Crystal & Space group & Theory & Remark & Mixing enthalpy with respect to C2/m Co$_{3}$In$_{2}$O$_{8}$ and C2/m Co$_{3}$Tl$_{2}$O$_{8}$ [meV atom⁻¹] \\
\hline
Co3TlInO8 & Cm & OFR2 & doubtful: it includes the strain energy of another functional's geometry & 5.145 \\